{"compound": "GeLi2Zn", "space_group": "F-43m", "system": "on the r2SCAN structure", "method": "r2SCANh", "theoretical band gap [eV]": 0.61}
{"compound": "orthorhombic ZnSiN2", "space_group": "Pna21", "system": "on the r2SCAN structure", "method": "G0W0@r2SCAN", "theoretical band gap [eV]": 5.23}